Computed values

MgNiSiO4 olivine / r²SCAN+U / r.m.s. amplitude of vibration of magnesium parallel to the a axis at 298 K: 0.067 Å / root mean square displacement (RMSD) of Mg along the crystallographic b axis at 298 K: 0.074 Å / 298 K rms displacement ⟨u_c²⟩^(1/2) of magnesium atoms: 0.073 Å / r.m.s. amplitude of vibration of nickel parallel to the a axis at 298 K: 0.071 Å / root mean square displacement (RMSD) of Ni along the crystallographic b axis at 298 K: 0.064 Å / 298 K rms displacement ⟨u_c²⟩^(1/2) of nickel atoms: 0.061 Å